DFT results

According to HSE06 hybrid DFT, Pb<sub>2</sub>Ni<sub>9</sub>Ge (P-3m1, #164) (remark: doubtful: it includes the strain energy of another functional's geometry) has a mixing energy relative to Ni<sub>3</sub>Ge and Ni<sub>3</sub>Pb in the Pm-3m structure of 26.79 meV atom⁻¹.